r2SCAN+rVV10 run on Sb2SiO5 [C2/c], (100) surface finished: E_surf = 0.59 J m-2
DFT (r2SCAN) run on W3Al [Fm-3m], (111) surface finished: E_surf = 2.95 J m-2
r2SCAN+rVV10 run on Cs₂TeSeS(111) surface [Cc, monoclinic] finished: E_surf = 0.28 J m-2
DFT (r2SCAN) run on OsRu₃Si₄(32̄1̄2) surface [R3, rhombohedral] (remark: may be polar) finished: E_surf = 2.51 J m-2